First-principles data

Calculations on Zn7GeRuMo15O56 in P1 with r²SCAN (remark: the magnetic order is undecided) yield a largest atom-resolved magnetic moment of 0.95 μ_B, a volume magnetization μ0M of 0.02 T and an energy change from FM to the most stable non-FM ordering of -0.1 meV per magnetic atom. Calculations on Li2FeAlO4 in P2/m with r2SCAN+U yield a largest atom-resolved magnetic moment of 3.98 μ_B, a volume magnetization μ0M of 0.00 T and an energy change from FM to the most stable non-FM ordering of -11 meV per magnetic atom. With r2SCAN+U, we obtain for CsCu3Co4Mn2O12 in P-1 (remark: the magnetic order is undecided) a largest atom-resolved magnetic moment of 2.63 μ_B, a volume magnetization μ0M of 0.26 T and an energy change from FM to the most stable non-FM ordering of 0.0 meV per magnetic atom. With HSE06, we obtain for AlCrO3 in R32 a largest atom-resolved magnetic moment of 2.41 μ_B, a volume magnetization μ0M of 0.00 T and an energy change from FM to the most stable non-FM ordering of -36 meV per magnetic atom. With r2SCAN+rVV10, we obtain for Rb5Gd2Sc3O10 in P2/c (remark: the magnetic order is undecided) a largest atom-resolved magnetic moment of 6.85 μ_B, a volume magnetization μ0M of 0.00 T and an energy change from FM to the most stable non-FM ordering of -1 meV per magnetic atom. With r²SCAN, we obtain for Fe15Al32 in P4/mmm (remark: the magnetic order is undecided) a largest atom-resolved magnetic moment of 1.08 μ_B, a volume magnetization μ0M of 0.03 T and an unsigned degree of spin polarisation at EF of 35 %. Calculations on Sr3AcMnFeTi2O12 in I4_1/amd with r²SCAN yield a largest atom-resolved magnetic moment of 3.88 μ_B, a volume magnetization μ0M of 0.00 T and an energy change from FM to the most stable non-FM ordering of -17 meV per magnetic atom. With r²SCAN, we obtain for Co3Zn4 in P-3m1 (remark: the magnetic order is undecided) a largest atom-resolved magnetic moment of 2.01 μ_B, a volume magnetization μ0M of 0.00 T, an unsigned degree of spin polarisation at EF of 0.00 % and an energy change from FM to the most stable non-FM ordering of -1 meV per magnetic atom. Calculations on BC9N2 in Pm with r2SCAN+rVV10 yield a largest atom-resolved magnetic moment of 0.09 μ_B, a volume magnetization μ0M of 0.02 T and an unsigned degree of spin polarisation at EF of 4 %. With r²SCAN, we obtain for Hf2MnAl3 in R-3m a largest atom-resolved magnetic moment of 3.25 μ_B, a volume magnetization μ0M of 0.00 T, an unsigned degree of spin polarisation at EF of 0.00 % and an energy change from FM to the most stable non-FM ordering of -8 meV per magnetic atom. Calculations on LiNb8O16 in P-1 with r2SCANh yield a largest atom-resolved magnetic moment of 0.06 μ_B and a volume magnetization μ0M of 0.03 T. With r²SCAN, we obtain for Na6TiO4(O2)2 in P2_1/m (remark: the magnetic order is undecided) a largest atom-resolved magnetic moment of 0.31 μ_B, a volume magnetization μ0M of 0.11 T and an energy change from FM to the most stable non-FM ordering of 0.0 meV per magnetic atom. With r²SCAN, we obtain for Ba8Pd8O23 in P-1 (remark: the magnetic order is undecided) a largest atom-resolved magnetic moment of 0.18 μ_B. Calculations on La2NiO3F2 in Cccm with r2SCAN+U yield a largest atom-resolved magnetic moment of 1.67 μ_B, a volume magnetization μ0M of 0.00 T and an energy change from FM to the most stable non-FM ordering of -81 meV per magnetic atom. With r²SCAN, we obtain for Tc33Ni9Pd22 in P-6m2 (remark: the magnetic order is undecided) a largest atom-resolved magnetic moment of 0.31 μ_B, a volume magnetization μ0M of 0.04 T, an unsigned degree of spin polarisation at EF of 6 % and an energy change from FM to the most stable non-FM ordering of 0.0 meV per magnetic atom. With r2SCAN+rVV10, we obtain for CsK2Pd4Sn2 in Fmm2 (remark: the magnetic order is undecided) a largest atom-resolved magnetic moment of 0.06 μ_B, a volume magnetization μ0M of 0.02 T and an unsigned degree of spin polarisation at EF of 5 %.